Calculated properties

Formula; Case; Method; E_vac − EF [eV]
TiGeSi; (010)-oriented film, about 9 Å thick, orientation given in the ordered crystal's axes, with palladium in place of the outermost germanium; DFT (r2SCAN); 4.3